Simulation summary

According to DFT-PBEsol, an individual Ti atom on the (111) surface of Au (remark: the same calculation in r2SCAN+rVV10 missed its lab check on metal adatoms; the adatom is metastable, as it's lower once it enters or rearranges the surface) has an adsorption energy from the free atom (negative if bound) of -4.306 eV.
According to hybrid DFT (HSE06), V_O–2F complex near the interface of a-HfO2 on a-SiO2 (0.8 Å into the a-SiO2 from interface 1) (remark: one site in one model; a nearby site is lower; a lower state of another sort isn't counted; not checked against measurements) has a binding energy (positive if bound) relative to 2 free F atoms (Fermi level at the VBM of amorphous HfO2) of 4.90 eV.
At the r2SCAN + one-dimensional multiphonon theory with HSE06 coupling level, As on Zr's site in monoclinic ZrO2 (P21/c) (net spin 0 μB at charge +1 and 1 μB at charge 0) (remark: one charge is never the lowest (negative U); the carrier changes its orbital on the way; from an extrapolated curve; other routes probably dominate; near or past the s-wave limit, so it only shows fast capture; such values missed their lab check badly, and real capture can be far faster) shows a direct multiphonon capture cross-section at 300 K (electron capture at charge +1) of 1.5e-14 cm².
At the optB88-vdW//rev-vdW-DF2 level, CH2OH(a) → CHOH(a) + H(a) on RuAl(110)-Al/Ru (remark: the same calculation in rev-vdW-DF2 missed its lab check) shows an activation barrier from the adsorbed reactant of 0.10 eV.
According to PBEsol with a finer k-mesh on r2SCAN+rVV10 geometries, a ferroelectric Pca2_1 HfO2(001) film sandwiched between W(110) electrodes under short-circuit conditions (8 cation planes thick, bcc W strained to fit the film, abrupt single-domain model, polarization counted from cubic fluorite, with 1/2 O added and 1/2 H added for each outermost cation at its top interface, at the top electrode) (remark: the same calculation in r2SCAN+rVV10 missed its lab check; includes any change in the interface's bonding) has a change in the electron barrier on polarization switching (pointing away from the electrode minus toward it) of -0.07 eV.
At the DFT (r2SCAN) level, an O atom (bonded to 2 In and 1 Ga; 3.97 Å from the defect) at interstitial H (charge -1; as H on metal; nearest metals In at 1.8 Å, In at 1.9 Å, Ga at 2.6 Å, Ga at 3.0 Å and Ga at 3.1 Å) in amorphous oxide of In and Ga in the atomic ratio 1:2 (remark: such values missed their lab check; a learned potential made the glass; usually not the lowest form at this charge; includes a lasting rearrangement of the glass) shows a quadrupole coupling C_Q of ¹⁷O of 3.30 MHz and a field-gradient asymmetry η of 0.58.
At the PBEsol on r2SCAN geometries level, an extra Ni atom in amorphous Si4O5N2 (charge -1, Fermi level at mid-gap, mean over cells' lowest sites) (remark: not checked against measurements; a learned potential made the glass) shows a solution energy (against bulk Ni) of 2.21 eV and a solution energy (against a free Ni atom) of -3.25 eV.
According to TASK, O-site C with added F close to the a-HfO2/a-InGaZnO4 interface (0.9 Å into the a-InGaZnO4 from interface 1) (remark: one site in one model; shallow levels aren't counted; includes a wider rearrangement of the stack) has a stable charge with the Fermi level at the VBM of amorphous InGaZnO4 of 5 e and a stable charge with the Fermi level at the CBM of amorphous InGaZnO4 of 3 e.
According to harmonic transition-state theory on r2SCAN+rVV10//rev-vdW-DF2, the step in which adsorbed Cu(dmap)2 gives adsorbed Cu(CH3N(CH3)CH2C(CH3)O)(dmap) and adsorbed H on Al-terminated θ-CuAl2(001) precovered by 2.7 CH3CH(CH2)CH3 per square nanometre (1.83 nm² cell, dmap: 1-dimethylamino-2-propoxide) (remark: the same calculation in rev-vdW-DF2 missed its lab check on clean surfaces' barriers; the surface itself rearranges; the search may have missed a lower arrangement of the layer; any barrier to entering the layer is left out; may be too fast, as any rise to the separated fragments isn't counted) has a log10 of the reaction probability per collision from the gas (300 °C, if the layer doesn't block it) of 0.0.
According to hybrid DFT (HSE06), vanadium incorporated on the lanthanum sublattice in A-type lanthanum oxide (charge 0, spin 1, about C3v symmetry, nucleus: La with 7 O at 2.34 to 2.73 Å, 3.39 Å from the atom with the most spin, mean of 3 alike) (remark: hardly checked against measurements for such a metal; the isotropic part lacks core polarization) has an isotropic ¹³⁹La hyperfine coupling a of 12.2 MHz and an axial ¹³⁹La hyperfine coupling b (A∥ = a + 2b) of 0.45 MHz.
According to PBEsol with a finer k-mesh on r2SCAN+rVV10 geometries, a shorted thin-film capacitor of wurtzite-structured GaN(0001) with V-terminated VN(111) as top and bottom electrodes (single-domain film of 8 cation layers, rocksalt VN strained to the film lattice) (remark: the same calculation in r2SCAN+rVV10 missed its lab check; an interface reacted; carriers spilled into the film in r2SCAN+rVV10, so barriers and fields reflect a pinned band edge, not the interface; includes any change in the interface's bonding) has a change in the electron barrier on polarization switching (pointing away from the electrode minus toward it) of -1.99 eV.
At the DFT (r2SCAN) level, the calcium-germanium pair (Ca(Ga)–Ge(Ga)) in wurtzite gallium nitride (No. 186) (charge-state-specific ground-state geometry) (remark: not checked against measurements) shows a relaxation volume (charge 0) of 9.9 Å³, a slope of the formation energy with tensile biaxial strain in the (001) plane (charge 0) of -206 meV/% and a slope of the formation energy with tensile strain under uniaxial stress along [100] (charge 0) of -69 meV/%.